First-principles data

## MgO (Fm-3m), Pt on Mg's site, neutral, 2 unpaired electrons
r2SCAN results
displacement of Pt from the lattice site: 0.00 Å